DFT results

Mo(110) slab with a p(2×1) array of O adatoms in threefold-coordinated hollows (½ monolayer), Si atom (in C3H9Si; bonded to 3 C, and to O of the surface) of the adsorbed product of the step SiMe3(NMe2) → SiMe3* + NMe2*, surface concentration Γ = 0.89 nm⁻² by r²SCAN ΔSCF on r²SCAN+rVV10 geometries (remark: not checked against measurements; the product may have lower forms) -> core-level Si 2p3/2 binding-energy shift (relative to Si bonded to N and 3 C in gaseous SiMe3(NMe2), after adding the adsorbate-free surface's work function) 0.27 eV, initial-state part of the Si 2p3/2 shift (relative to Si bonded to N and 3 C in gaseous SiMe3(NMe2), after adding the adsorbate-free surface's work function) 1.93 eV, final-state (screening) part of the Si 2p3/2 shift (relative to Si bonded to N and 3 C in gaseous SiMe3(NMe2), after adding the adsorbate-free surface's work function) -1.66 eV
Si(100)-p(2×2) (clean, buckled dimers), Si atom (bonded to 3 C and N) of intact adsorbed SiMe3(NMe2), surface concentration Γ = 0.85 nm⁻² by PBEsol ΔSCF on r²SCAN+rVV10 geometries (remark: not checked against measurements) -> Si 2p3/2 core-level shift relative to Si bonded to N and 3 C in gas-phase SiMe3(NMe2) 0.73 eV
H-covered Ru(0001) (θ = 1 ML, fcc sites), Si atom (in C7H20NSi, which has no bond to the surface; bonded to 3 C and N) of reacted SiMe3(NEt2) (turned into C7H20NSi (with H from the slab, with no bond to the surface)), surface concentration Γ = 0.99 nm⁻² by PBEsol ΔSCF on r²SCAN+rVV10 geometries (remark: not checked against measurements; other products may be lower; the hole is probably overscreened in this small cell; a charge-transfer final state, so the main line may lie higher) -> core-level Si 2p3/2 binding-energy shift (relative to Si bonded to N and 3 C in gaseous SiMe3(NEt2), after adding the adsorbate-free surface's work function) 1.72 eV
a-SiO$_{2}$ (4.1 OH/nm²), Si atom (in a molecule with no bond to the surface; bonded to 3 H and N) of intact adsorbed SiH3(NiPr2), surface concentration Γ = 0.69 nm⁻² by r²SCAN ΔSCF on r²SCAN+rVV10 geometries (remark: not checked against measurements; one small patch, and a learned potential made the glass; the surface is metastable, as it has a lower form; at best metastable, as a reacted form is lower) -> chemical shift of the silicon 2p3/2 binding energy relative to silicon bound to 3 H and N in SiH$_{3}$(NiPr$_{2}$) vapour 0.40 eV, initial-state part of the Si 2p3/2 shift (relative to Si bonded to 3 H and N in gaseous SiH3(NiPr2)) 1.00 eV, final-state (screening) part of the Si 2p3/2 shift (relative to Si bonded to 3 H and N in gaseous SiH3(NiPr2)) -0.60 eV
a-Al$_{2}$O$_{3}$ (7.2 OH/nm²), Si atom (bonded to 4 F, and to O of the surface) of intact adsorbed SiF4, surface concentration Γ = 0.90 nm⁻² by PBEsol ΔSCF on r²SCAN+rVV10 geometries (remark: not checked against measurements; one small patch, and a learned potential made the glass; the surface is metastable, as it has a lower form; a bond of the surface opens) -> Si 2p3/2 core-level shift with respect to Si bound to 4 F atoms in gaseous SiF$_{4}$ -2.41 eV
clean monoclinic ZrO$_{2}$(-111) slab, Si atom (in C3H9Si; bonded to 3 C, and to O of the surface) of reacted SiMe3(NHSiMe3) (split into C3H9Si (on O) and C3H10NSi (on Zr)), surface concentration Γ = 0.75 nm⁻² by HSE06 ΔSCF on r²SCAN+rVV10 geometries (remark: not checked against measurements; other products may be lower) -> core-level Si 2p3/2 binding-energy shift (relative to Si bonded to N and 3 C in gaseous SiMe3(NHSiMe3)) -0.02 eV
pristine TiN(100), Si atom (bonded to H and 3 C) of intact adsorbed SiHMe3, surface concentration Γ = 0.86 nm⁻² by r²SCAN ΔSCF on r²SCAN+rVV10 geometries (remark: not checked against measurements; the hole is probably overscreened in this small cell) -> core-level Si 2p3/2 binding-energy shift (relative to Si bonded to H and 3 C in gaseous SiHMe3, after adding the adsorbate-free surface's work function) -1.15 eV, final-state (screening) part of the Si 2p3/2 shift (relative to Si bonded to H and 3 C in gaseous SiHMe3, after adding the adsorbate-free surface's work function) -1.97 eV
bare Cu(111) surface, Si atom (in C2H6Si; bonded to 2 C, and to 3 Cu of the surface) of the adsorbed product of the step SiMe3* → SiMe2* + Me* (earlier: SiMe3(NMe2) dissociates at its bond to NMe2), surface concentration Γ = 1.14 nm⁻² by RPBE ΔSCF on r²SCAN+rVV10 geometries (remark: not checked against measurements; the product may have lower forms) -> core-level Si 2p3/2 binding-energy shift (relative to Si bonded to N and 3 C in gaseous SiMe3(NMe2), after adding the adsorbate-free surface's work function) -1.95 eV
clean c-TaN(100) with a distorted structure, Si atom (in C3H9Si; bonded to 3 C, and to N of the surface) of reacted SiHMe3 (split into C3H9Si (on N) and H (on Ta)), surface concentration Γ = 0.65 nm⁻² by r²SCAN ΔSCF on r²SCAN+rVV10 geometries (remark: not checked against measurements; the thin slab distorts; the surface is metastable, as it has a lower form; the slab is probably too thin, so it may be 0.4 eV off; other products may be lower) -> core-level Si 2p3/2 binding-energy shift (relative to Si bonded to H and 3 C in gaseous SiHMe3, after adding the adsorbate-free surface's work function) -1.31 eV, initial-state part of the Si 2p3/2 shift (relative to Si bonded to H and 3 C in gaseous SiHMe3, after adding the adsorbate-free surface's work function) 0.84 eV, final-state (screening) part of the Si 2p3/2 shift (relative to Si bonded to H and 3 C in gaseous SiHMe3, after adding the adsorbate-free surface's work function) -2.15 eV
Ir(111) with one fcc-bound O atom per four top-layer Ir atoms (2×2 periodicity), Si atom (in Cl3Si; bonded to 3 Cl, and to O of the surface) of reacted SiCl4 (split into Cl3Si (on Ir and O) and Cl (on Ir)), surface concentration Γ = 0.98 nm⁻² by r²SCAN ΔSCF on r²SCAN+rVV10 geometries (remark: not checked against measurements; other products may be lower) -> silicon 2p3/2 core-electron binding energy shift (ΔCEBE) from Si bonded to 4 Cl in gaseous SiCl$_{4}$, after addition of the work function of the surface without adsorbate -2.34 eV, initial-state component of the Si 2p3/2 XPS chemical shift with respect to Si coordinated by 4 Cl in gaseous SiCl$_{4}$, after addition of the adsorbate-free substrate's work function -0.40 eV, final-state (FS) term of the Si 2p3/2 CLS (ref. Si bound to 4 Cl in SiCl$_{4}$ gas, adsorbate-free surface WF added) -1.94 eV
bare C54-TiSi2(001), Si atom (bonded to 4 Cl) of intact adsorbed SiCl4, coverage 0.64 per nm² by PBEsol ΔSCF on r²SCAN+rVV10 geometries (remark: not checked against measurements; the thin slab distorts; the surface is metastable, as it has a lower form; at best metastable, as a reacted form is lower) -> silicon 2p3/2 core-electron binding energy shift (ΔCEBE) from Si bonded to 4 Cl in gaseous SiCl$_{4}$, after addition of the work function of the surface without adsorbate -2.95 eV
a-HfO$_{2}$ (6.7 OH/nm²), Si atom (bonded to O and 3 C) of intact adsorbed SiMe3(OEt), surface concentration Γ = 0.84 nm⁻² by PBEsol ΔSCF on r²SCAN+rVV10 geometries (remark: not checked against measurements; one small patch, and a learned potential made the glass) -> core-level Si 2p3/2 binding-energy shift (relative to Si bonded to O and 3 C in gaseous SiMe3(OEt)) -0.51 eV
bare a-InGaZnO$_{4}$ surface, Si atom (in C3H9Si; bonded to 3 C, and to O of the surface) of reacted SiMe3Cl (split into C3H9Si (on O) and Cl (on Zn)), surface concentration Γ = 0.86 nm⁻² by PBEsol ΔSCF on r²SCAN+rVV10 geometries (remark: not checked against measurements; one small patch, and a learned potential made the glass; other products may be lower) -> Si 2p3/2 core-electron binding energy shift (ΔCEBE) from the Si site with 3 C and one Cl as bonded neighbours in an isolated SiMe3Cl molecule -0.07 eV
a-Si$_{3}$N$_{4}$ surface at coverages of 4.3 nm⁻² for NH$_{2}$ and 4.3 nm⁻² for NH, Si atom (in C3H9Si; bonded to 3 C, and to N of the surface) of reacted SiHMe3 (split into C3H9Si (on N) and H (on Si)), surface concentration Γ = 0.86 nm⁻² by r²SCAN ΔSCF on r²SCAN+rVV10 geometries (remark: not checked against measurements; one small patch, and a learned potential made the glass; the surface is metastable, as it has a lower form; other products may be lower) -> core-level Si 2p3/2 binding-energy shift (relative to Si bonded to H and 3 C in gaseous SiHMe3) -1.25 eV, initial-state part of the Si 2p3/2 shift (relative to Si bonded to H and 3 C in gaseous SiHMe3) -0.17 eV, final-state (screening) part of the Si 2p3/2 shift (relative to Si bonded to H and 3 C in gaseous SiHMe3) -1.08 eV
bare NiAl(110), Si atom (bonded to 2 H, and to 2 Ni of the surface) of intact adsorbed SiH4, coverage 1.08 per nm² by r²SCAN ΔSCF on r²SCAN+rVV10 geometries (remark: not checked against measurements; partly dissociated, with a bond stretched by over 18%) -> silicon 2p3/2 core-electron binding energy shift (ΔCEBE) from Si bonded to 4 H in gaseous SiH$_{4}$, after addition of the work function of the surface without adsorbate -2.12 eV, initial-state component of the Si 2p3/2 XPS chemical shift with respect to Si coordinated by 4 H in gaseous SiH$_{4}$, after addition of the adsorbate-free substrate's work function 1.33 eV, final-state (FS) term of the Si 2p3/2 CLS (ref. Si bound to 4 H in SiH$_{4}$ gas, adsorbate-free surface WF added) -3.45 eV
bare Co(0001) surface, Si atom (in C3H7ClSi; bonded to C and Cl, and to 2 Co of the surface) of reacted Si(nPr)Cl3 (split into C3H7ClSi (on Co) and 2 × Cl (on Co)), surface concentration Γ = 1.19 nm⁻² by PBEsol ΔSCF on r²SCAN+rVV10 geometries (remark: not checked against measurements; other products may be lower) -> core-level Si 2p3/2 binding-energy shift (relative to Si bonded to C and 3 Cl in gaseous Si(nPr)Cl3, after adding the adsorbate-free surface's work function) -3.70 eV
bare NiSi (010) substrate (Pnma axes, b < a, c), Si atom (in ClSi; bonded to Cl, and to Ni and 2 Si of the surface) of reacted SiCl2 (split into ClSi (on Ni and Si) and Cl (on Si)), surface concentration Γ = 0.89 nm⁻² by r²SCAN ΔSCF on r²SCAN+rVV10 geometries (remark: not checked against measurements; the thin slab distorts; the surface is metastable, as it has a lower form; other products may be lower) -> silicon 2p3/2 core-electron binding energy shift (ΔCEBE) from Si bonded to 2 Cl in gaseous SiCl$_{2}$, after addition of the work function of the surface without adsorbate -4.76 eV, initial-state component of the Si 2p3/2 XPS chemical shift with respect to Si coordinated by 2 Cl in gaseous SiCl$_{2}$, after addition of the adsorbate-free substrate's work function -0.84 eV, final-state (FS) term of the Si 2p3/2 CLS (ref. Si bound to 2 Cl in SiCl$_{2}$ gas, adsorbate-free surface WF added) -3.92 eV
bare W(110) surface, Si atom (bonded to H and 3 Cl) of intact adsorbed SiHCl3, surface concentration Γ = 0.88 nm⁻² by r²SCAN ΔSCF on r²SCAN+rVV10 geometries (remark: not checked against measurements; at best metastable, as a reacted form is lower) -> Si 2p3/2 binding energy plus the adsorbate-free surface's work function, minus the 2p3/2 binding energy of Si bonded to H and 3 Cl in gas-phase SiHCl$_{3}$ -1.58 eV, initial-state part of the Si 2p3/2 shift (relative to Si bonded to H and 3 Cl in gaseous SiHCl3, after adding the adsorbate-free surface's work function) 1.44 eV, final-state (screening) part of the Si 2p3/2 shift (relative to Si bonded to H and 3 Cl in gaseous SiHCl3, after adding the adsorbate-free surface's work function) -3.02 eV
hydroxylated (111)-oriented MgO slab with 13.1 bridged OH groups per nm², Si atom (in C3H9Si; bonded to 3 C, and to O of the surface) of the adsorbed product of the step O-H* + SiMe3(NMe2) → O-SiMe3* + HNMe2, surface concentration Γ = 1.09 nm⁻² by r²SCAN ΔSCF on r²SCAN+rVV10 geometries (remark: not checked against measurements; the product may have lower forms) -> Si 2p3/2 core-level shift relative to Si bonded to N and 3 C in gas-phase SiMe3(NMe2) -1.67 eV, initial-state part of the Si 2p3/2 shift (relative to Si bonded to N and 3 C in gaseous SiMe3(NMe2)) -0.92 eV, final-state (screening) part of the Si 2p3/2 shift (relative to Si bonded to N and 3 C in gaseous SiMe3(NMe2)) -0.75 eV
clean CoSi$_{2}$(111) surface with Si–Co–Si trilayer termination, Si atom (in SiH3; bonded to 3 H, and to Co of the surface) of reacted SiH4 (split into SiH3 (on Co) and H (on Co and Si)), surface concentration Γ = 0.91 nm⁻² by RPBE ΔSCF on r²SCAN+rVV10 geometries (remark: not checked against measurements; other products may be lower) -> silicon 2p3/2 core-electron binding energy shift (ΔCEBE) from Si bonded to 4 H in gaseous SiH$_{4}$, after addition of the work function of the surface without adsorbate -2.82 eV
bare RuAl(110), Si atom (in C6H18N3Si; bonded to 3 N, and to Ru of the surface) of reacted SiH(NMe2)3 (split into C6H18N3Si (on Ru) and H (on Ru)), coverage 1.00 per nm² by PBEsol ΔSCF on r²SCAN+rVV10 geometries (remark: not checked against measurements; other products may be lower) -> core-level Si 2p3/2 binding-energy shift (relative to Si bonded to H and 3 N in gaseous SiH(NMe2)3, after adding the adsorbate-free surface's work function) -0.79 eV